Relaxed structures from a DFT study of O on Si's site at the Lomer edge dislocation in Si (Fd-3m)

They can include metastable forms and reference structures, such as a clean host or a free molecule. Learned potentials proposed many of the starting structures, and made any amorphous part.

The defect in the dipole's cell (OSi559), relaxed in r2SCAN:
560
Lattice="19.118 -19.3038 -1.9265 19.1181 19.3038 1.9234 0 0 15.3992" pbc="T T T"
Si 12.072 -11.635 -0.072
Si 19.193 -17.251 0
Si 21.21 -15.868 -0.002
Si 17.384 -15.844 0
Si 15.891 -11.675 0.002
Si 19.62 -11.741 -0.003
Si 23.465 -11.733 -0.002
Si 25.446 -10.368 0
Si 14.005 -10.348 -0.046
Si 17.779 -10.314 -0.001
Si 21.546 -10.346 -0.002
Si 8.274 -6.477 -0.015
Si 12.113 -6.476 -0.015
Si 15.82 -6.318 -0.014
Si 19.531 -6.192 -0.003
Si 23.399 -6.16 0
Si 27.351 -6.03 0.004
Si 31.273 -6.03 0.004
Si 10.193 -5.24 -0.012
Si 6.492 -5.026 -0.01
Si 13.896 -5.026 -0.011
Si 17.574 -4.821 -0.007
Si 21.396 -4.803 -0.001
Si 25.293 -4.729 0.001
Si 33.332 -4.73 0.002
Si 29.312 -4.565 0.006
Si 9.002 -1.244 -0.008
Si 11.385 -1.244 -0.007
Si 5.405 -0.766 -0.004
Si 14.981 -0.765 -0.006
Si 1.531 -0.708 -0.003
Si 18.856 -0.708 -0.004
Si 22.733 -0.66 -0.002
Si 35.892 -0.66 -0.003
Si 26.659 -0.545 0.008
Si 31.966 -0.544 0.007
Si 18.848 -18.595 1.926
Si 17.577 -14.486 1.924
Si 21.392 -14.496 1.923
Si 19.529 -13.106 1.924
Si 23.394 -13.134 1.924
Si 15.824 -12.994 1.923
Si 10.194 -9.023 1.903
Si 14.027 -9.042 1.882
Si 17.781 -8.98 1.921
Si 21.549 -8.953 1.923
Si 25.448 -8.931 1.926
Si 29.312 -8.924 1.927
Si 8.265 -7.755 1.907
Si 12.122 -7.754 1.907
Si 15.874 -7.644 1.901
Si 19.625 -7.558 1.923
Si 23.469 -7.565 1.925
Si 27.375 -7.48 1.928
Si 10.193 -3.995 1.914
Si 6.583 -3.724 1.915
Si 13.805 -3.724 1.915
Si 17.388 -3.464 1.918
Si 21.219 -3.431 1.923
Si 25.166 -3.336 1.93
Si 33.458 -3.337 1.93
Si 29.313 -3.107 1.934
Si 8.505 -2.479 1.916
Si 11.882 -2.48 1.917
Si 4.985 -2.101 1.92
Si 15.402 -2.1 1.918
Si 19.198 -2.055 1.921
Si 23.061 -2.014 1.926
Si 35.563 -2.014 1.925
Si 27.063 -1.889 1.937
Si 31.562 -1.889 1.937
Si 7.936 1.894 1.922
Si 12.451 1.894 1.922
Si 3.933 2.02 1.924
Si 16.454 2.021 1.923
Si 20.313 2.053 1.925
Si 24.109 2.096 1.932
Si 34.516 2.096 1.93
Si 10.193 3.11 1.924
Si 6.04 3.342 1.924
Si 14.346 3.342 1.924
Si 18.295 3.436 1.924
Si 22.122 3.459 1.925
Si 25.707 3.715 1.937
Si 32.917 3.715 1.937
Si 29.312 3.96 1.942
Si 8.256 7.484 1.926
Si 12.132 7.484 1.926
Si 16.041 7.57 1.925
Si 19.886 7.562 1.922
Si 23.615 7.628 1.927
Si 27.434 7.668 1.852
Si 10.194 8.928 1.927
Si 14.059 8.936 1.927
Si 17.96 8.956 1.924
Si 21.726 8.99 1.924
Si 25.5 8.956 1.879
Si 29.312 8.999 1.899
Si 23.685 12.986 1.91
Si 16.107 13.143 1.926
Si 19.974 13.111 1.923
Si 18.11 14.501 1.925
Si 21.931 14.481 1.918
Si 27.622 2.454 1.974
Si 31.003 2.454 1.974
Si 19.197 -17.25 3.85
Si 21.214 -15.867 3.848
Si 17.388 -15.842 3.85
Si 15.893 -11.678 3.845
Si 19.628 -11.737 3.849
Si 23.468 -11.731 3.85
Si 12.127 -11.552 3.823
Si 10.194 -10.292 3.834
Si 14.048 -10.291 3.829
Si 17.782 -10.317 3.846
Si 8.273 -6.48 3.835
Si 12.114 -6.479 3.834
Si 15.813 -6.328 3.833
Si 19.53 -6.192 3.847
Si 10.193 -5.244 3.837
Si 6.492 -5.027 3.839
Si 13.895 -5.027 3.838
Si 17.568 -4.828 3.84
Si 21.395 -4.802 3.849
Si 9.002 -1.247 3.842
Si 11.385 -1.247 3.843
Si 5.409 -0.768 3.846
Si 14.977 -0.768 3.845
Si 1.539 -0.712 3.849
Si 18.848 -0.712 3.848
Si 7.544 0.543 3.846
Si 12.842 0.543 3.846
Si 3.602 0.666 3.849
Si 16.784 0.667 3.847
Si 10.193 4.573 3.849
Si 6.168 4.741 3.849
Si 14.219 4.74 3.849
Si 18.114 4.808 3.849
Si 21.929 4.816 3.85
Si 29.312 5.236 3.838
Si 19.977 6.197 3.85
Si 23.681 6.31 3.848
Si 27.394 6.466 3.825
Si 31.23 6.466 3.824
Si 17.957 10.349 3.849
Si 21.725 10.324 3.846
Si 25.478 10.261 3.807
Si 19.879 11.745 3.848
Si 23.632 11.659 3.825
Si 22.117 15.839 3.843
Si 18.287 15.873 3.849
Si 20.307 17.249 3.846
Si 25.448 -10.365 3.852
Si 21.552 -10.341 3.85
Si 23.396 -6.163 3.852
Si 27.35 -6.032 3.855
Si 31.274 -6.033 3.855
Si 25.289 -4.736 3.856
Si 33.335 -4.736 3.856
Si 29.312 -4.569 3.858
Si 22.723 -0.667 3.854
Si 35.902 -0.666 3.853
Si 26.662 -0.551 3.867
Si 31.964 -0.55 3.867
Si 20.657 0.709 3.85
Si 24.531 0.764 3.858
Si 34.094 0.765 3.857
Si 28.121 1.23 3.896
Si 30.503 1.23 3.896
Si 25.609 5.021 3.855
Si 33.015 5.021 3.854
Si 8.231 6.037 3.851
Si 12.156 6.036 3.851
Si 16.111 6.168 3.851
Si 14.058 10.372 3.852
Si 16.037 11.738 3.851
Si 12.131 11.824 3.855
Si 29.312 3.979 5.746
Si 27.379 7.751 5.747
Si 18.847 -18.595 5.774
Si 17.576 -14.484 5.773
Si 21.392 -14.496 5.774
Si 19.529 -13.106 5.773
Si 23.394 -13.135 5.774
Si 15.826 -12.988 5.771
Si 10.194 -9.012 5.76
Si 14.041 -9.022 5.767
Si 17.781 -8.981 5.771
Si 21.552 -8.949 5.778
Si 25.449 -8.929 5.779
Si 29.312 -8.922 5.779
Si 8.262 -7.749 5.763
Si 12.125 -7.748 5.762
Si 15.884 -7.63 5.768
Si 19.626 -7.558 5.774
Si 23.472 -7.559 5.782
Si 27.376 -7.476 5.783
Si 10.193 -3.998 5.764
Si 6.584 -3.727 5.766
Si 13.804 -3.727 5.766
Si 17.384 -3.469 5.767
Si 21.216 -3.434 5.776
Si 25.163 -3.34 5.784
Si 33.462 -3.341 5.784
Si 29.313 -3.109 5.784
Si 8.505 -2.482 5.766
Si 11.882 -2.483 5.767
Si 4.987 -2.103 5.771
Si 15.4 -2.102 5.769
Si 19.194 -2.059 5.772
Si 23.057 -2.018 5.78
Si 35.567 -2.018 5.779
Si 27.058 -1.897 5.79
Si 31.567 -1.897 5.79
Si 7.937 1.894 5.772
Si 12.449 1.894 5.772
Si 3.936 2.021 5.774
Si 16.451 2.021 5.773
Si 20.309 2.054 5.775
Si 24.107 2.101 5.779
Si 34.518 2.102 5.777
Si 27.62 2.476 5.804
Si 31.005 2.475 5.804
Si 10.193 3.11 5.774
Si 6.042 3.342 5.774
Si 14.344 3.342 5.774
Si 18.292 3.437 5.774
Si 22.118 3.461 5.775
Si 25.702 3.725 5.784
Si 32.922 3.726 5.783
Si 8.257 7.486 5.777
Si 12.131 7.486 5.777
Si 16.037 7.572 5.776
Si 19.879 7.566 5.774
Si 23.613 7.626 5.769
Si 10.194 8.93 5.779
Si 14.057 8.938 5.779
Si 17.954 8.961 5.777
Si 21.724 8.987 5.771
Si 25.457 9.012 5.754
Si 23.692 12.975 5.757
Si 16.11 13.14 5.778
Si 19.975 13.111 5.773
Si 18.111 14.502 5.775
Si 21.937 14.475 5.765
Si 29.312 5.255 7.632
Si 19.19 -17.249 7.699
Si 21.209 -15.867 7.698
Si 17.38 -15.842 7.697
Si 15.887 -11.676 7.695
Si 19.621 -11.74 7.699
Si 23.465 -11.732 7.7
Si 12.101 -11.586 7.699
Si 25.447 -10.367 7.702
Si 10.194 -10.294 7.681
Si 14.026 -10.315 7.692
Si 17.778 -10.317 7.696
Si 21.547 -10.345 7.7
Si 8.274 -6.478 7.691
Si 12.113 -6.477 7.69
Si 15.822 -6.316 7.694
Si 19.532 -6.191 7.699
Si 23.404 -6.153 7.711
Si 27.352 -6.025 7.709
Si 31.272 -6.025 7.709
Si 10.193 -5.241 7.691
Si 6.492 -5.026 7.693
Si 13.896 -5.026 7.693
Si 17.575 -4.82 7.697
Si 21.397 -4.8 7.704
Si 25.297 -4.719 7.72
Si 33.327 -4.719 7.72
Si 29.312 -4.558 7.715
Si 9.002 -1.247 7.691
Si 11.385 -1.248 7.692
Si 5.409 -0.768 7.696
Si 14.978 -0.767 7.695
Si 1.538 -0.712 7.699
Si 18.849 -0.713 7.697
Si 22.727 -0.662 7.704
Si 35.898 -0.662 7.702
Si 26.668 -0.537 7.71
Si 31.957 -0.537 7.71
Si 7.544 0.542 7.696
Si 12.842 0.542 7.696
Si 3.602 0.666 7.698
Si 16.785 0.667 7.697
Si 20.659 0.709 7.699
Si 24.535 0.771 7.704
Si 34.091 0.772 7.703
Si 28.123 1.249 7.73
Si 30.502 1.248 7.73
Si 10.193 4.572 7.699
Si 6.168 4.741 7.699
Si 14.219 4.74 7.699
Si 18.114 4.808 7.699
Si 21.931 4.819 7.698
Si 25.609 5.033 7.702
Si 33.015 5.034 7.702
Si 8.231 6.036 7.701
Si 12.156 6.036 7.701
Si 16.111 6.168 7.701
Si 19.977 6.197 7.699
Si 23.68 6.315 7.696
Si 27.393 6.481 7.673
Si 31.232 6.482 7.672
Si 21.725 10.322 7.696
Si 25.465 10.281 7.691
Si 14.057 10.374 7.705
Si 17.954 10.353 7.704
Si 16.034 11.744 7.709
Si 19.879 11.745 7.699
Si 23.621 11.673 7.692
Si 12.13 11.827 7.709
Si 22.121 15.834 7.693
Si 18.29 15.87 7.702
Si 20.311 17.245 7.697
Si 18.83 -18.591 9.624
Si 17.558 -14.486 9.623
Si 21.382 -14.497 9.624
Si 19.518 -13.11 9.624
Si 23.388 -13.137 9.624
Si 15.814 -12.987 9.621
Si 10.194 -9.024 9.614
Si 14.039 -9.026 9.613
Si 17.781 -8.982 9.621
Si 21.55 -8.953 9.625
Si 25.449 -8.93 9.627
Si 29.312 -8.923 9.628
Si 8.265 -7.754 9.616
Si 12.122 -7.754 9.615
Si 15.883 -7.634 9.618
Si 19.626 -7.56 9.623
Si 23.469 -7.565 9.628
Si 27.376 -7.478 9.63
Si 10.193 -3.994 9.616
Si 6.582 -3.723 9.618
Si 13.805 -3.722 9.617
Si 17.391 -3.461 9.622
Si 21.224 -3.427 9.629
Si 25.183 -3.306 9.649
Si 33.442 -3.307 9.649
Si 29.313 -3.083 9.639
Si 8.504 -2.478 9.618
Si 11.882 -2.479 9.618
Si 4.983 -2.1 9.622
Si 15.403 -2.099 9.62
Si 19.201 -2.052 9.625
Si 23.066 -2.008 9.633
Si 35.558 -2.007 9.632
Si 7.936 1.894 9.622
Si 12.451 1.894 9.621
Si 3.932 2.021 9.623
Si 16.456 2.021 9.623
Si 20.316 2.055 9.624
Si 24.119 2.108 9.625
Si 34.506 2.109 9.624
Si 27.646 2.524 9.628
Si 30.979 2.523 9.628
Si 10.193 3.11 9.624
Si 6.04 3.342 9.623
Si 14.347 3.341 9.623
Si 18.297 3.436 9.624
Si 22.126 3.461 9.623
Si 25.707 3.737 9.631
Si 32.917 3.737 9.63
Si 29.313 4.057 9.566
Si 8.256 7.485 9.627
Si 12.132 7.485 9.627
Si 16.04 7.57 9.627
Si 19.885 7.563 9.625
Si 23.619 7.627 9.62
Si 27.405 7.717 9.623
Si 10.194 8.929 9.629
Si 14.059 8.936 9.629
Si 17.959 8.957 9.627
Si 21.728 8.986 9.621
Si 25.48 8.988 9.616
Si 23.684 12.987 9.618
Si 19.973 13.112 9.625
Si 16.103 13.15 9.637
Si 18.108 14.504 9.63
Si 21.93 14.483 9.622
Si 27.081 -1.838 9.661
Si 31.544 -1.838 9.661
Si 19.132 -17.24 11.548
Si 21.176 -15.867 11.547
Si 17.302 -15.836 11.548
Si 15.891 -11.677 11.543
Si 19.623 -11.741 11.547
Si 23.466 -11.733 11.548
Si 12.105 -11.607 11.495
Si 14.024 -10.325 11.531
Si 17.78 -10.316 11.546
Si 21.548 -10.346 11.549
Si 8.274 -6.476 11.538
Si 12.113 -6.475 11.537
Si 15.82 -6.318 11.541
Si 19.531 -6.192 11.547
Si 10.193 -5.24 11.54
Si 6.491 -5.025 11.542
Si 13.896 -5.025 11.541
Si 17.574 -4.821 11.545
Si 21.396 -4.803 11.55
Si 9.002 -1.243 11.542
Si 11.385 -1.243 11.543
Si 5.403 -0.765 11.547
Si 14.983 -0.764 11.545
Si 18.861 -0.706 11.55
Si 7.54 0.544 11.546
Si 12.846 0.544 11.546
Si 3.593 0.667 11.548
Si 16.794 0.668 11.547
Si 20.676 0.713 11.549
Si 10.193 4.573 11.549
Si 6.164 4.741 11.549
Si 14.224 4.74 11.549
Si 18.123 4.807 11.55
Si 21.948 4.816 11.549
Si 25.636 5.058 11.545
Si 32.989 5.058 11.544
Si 23.692 6.316 11.545
Si 27.5 6.391 11.517
Si 31.125 6.393 11.516
Si 21.725 10.322 11.545
Si 25.466 10.277 11.537
Si 19.879 11.743 11.549
Si 23.623 11.67 11.542
Si 22.114 15.842 11.547
Si 20.304 17.252 11.55
Si 25.447 -10.367 11.551
Si 23.399 -6.16 11.551
Si 27.352 -6.027 11.555
Si 31.272 -6.027 11.555
Si 25.291 -4.73 11.555
Si 33.333 -4.731 11.555
Si 29.312 -4.558 11.557
Si 1.527 -0.706 11.551
Si 22.744 -0.652 11.558
Si 35.88 -0.651 11.556
Si 26.717 -0.447 11.596
Si 31.908 -0.447 11.595
Si 24.56 0.78 11.552
Si 34.065 0.781 11.551
Si 28.14 1.416 11.633
Si 30.484 1.416 11.633
Si 29.314 4.992 11.622
Si 8.229 6.035 11.551
Si 12.158 6.035 11.551
Si 16.117 6.166 11.551
Si 19.989 6.193 11.55
Si 17.956 10.349 11.551
Si 14.057 10.373 11.554
Si 16.037 11.738 11.555
Si 12.13 11.826 11.557
Si 18.282 15.877 11.555
Si 27.401 7.696 13.419
Si 18.836 -18.593 13.474
Si 17.567 -14.49 13.472
Si 21.386 -14.497 13.472
Si 19.522 -13.11 13.471
Si 23.39 -13.137 13.472
Si 15.838 -12.975 13.478
Si 10.194 -9.022 13.453
Si 14.035 -9.032 13.451
Si 17.781 -8.982 13.47
Si 21.55 -8.953 13.473
Si 25.448 -8.931 13.475
Si 29.312 -8.924 13.476
Si 8.265 -7.754 13.46
Si 12.122 -7.753 13.46
Si 15.88 -7.638 13.463
Si 19.625 -7.56 13.472
Si 23.469 -7.565 13.475
Si 27.376 -7.478 13.478
Si 10.193 -3.993 13.464
Si 6.583 -3.722 13.466
Si 13.805 -3.722 13.466
Si 17.389 -3.462 13.469
Si 21.22 -3.432 13.474
Si 25.171 -3.328 13.475
Si 33.454 -3.328 13.475
Si 29.313 -3.097 13.484
Si 8.505 -2.477 13.466
Si 11.882 -2.478 13.467
Si 4.984 -2.101 13.471
Si 15.403 -2.1 13.469
Si 19.2 -2.055 13.472
Si 23.062 -2.016 13.476
Si 35.562 -2.016 13.474
Si 27.066 -1.874 13.478
Si 31.559 -1.874 13.478
Si 7.928 1.895 13.471
Si 12.458 1.895 13.471
Si 3.909 2.024 13.473
Si 16.479 2.024 13.472
Si 20.374 2.062 13.474
Si 24.246 2.123 13.477
Si 34.379 2.123 13.476
Si 10.193 3.112 13.473
Si 6.028 3.343 13.473
Si 14.359 3.342 13.473
Si 18.33 3.437 13.473
Si 22.205 3.467 13.473
Si 25.829 3.799 13.494
Si 32.795 3.8 13.493
Si 8.256 7.485 13.476
Si 12.132 7.484 13.476
Si 16.04 7.57 13.475
Si 19.884 7.563 13.473
Si 23.614 7.627 13.468
Si 10.194 8.928 13.478
Si 14.058 8.936 13.477
Si 17.958 8.957 13.475
Si 21.725 8.987 13.471
Si 25.482 8.978 13.455
Si 29.312 8.991 13.46
Si 23.685 12.986 13.466
Si 16.108 13.143 13.478
Si 19.974 13.111 13.473
Si 18.11 14.501 13.476
Si 21.931 14.482 13.47
Si 27.836 2.668 13.615
Si 30.788 2.669 13.614
O 29.311 3.641 14.112
Si 29.312 4.988 15.303
Si 27.453 6.362 15.305
Si 31.172 6.363 15.304
Si 7.541 0.544 15.396
Si 12.845 0.544 15.396
Si 3.595 0.667 15.398
Si 16.791 0.668 15.397
Si 20.669 0.71 15.399
Si 24.547 0.768 15.405
Si 34.078 0.769 15.404
Si 10.193 4.573 15.399
Si 6.165 4.74 15.398
Si 14.223 4.74 15.398
Si 18.12 4.806 15.397
Si 21.939 4.813 15.397
Si 25.586 5.04 15.427
Si 33.038 5.04 15.426
Si 8.229 6.035 15.4
Si 12.158 6.035 15.4
Si 16.115 6.166 15.399
Si 19.984 6.193 15.396
Si 23.668 6.328 15.402
Si 17.956 10.349 15.4
Si 21.725 10.322 15.395
Si 25.471 10.271 15.375
Si 14.058 10.373 15.402
Si 16.037 11.738 15.402
Si 19.88 11.743 15.398
Si 23.626 11.666 15.387
Si 12.13 11.825 15.404
Si 22.116 15.841 15.394
Si 18.286 15.872 15.4
Si 20.305 17.249 15.397
Si 28.126 1.23 15.453
Si 30.499 1.23 15.453
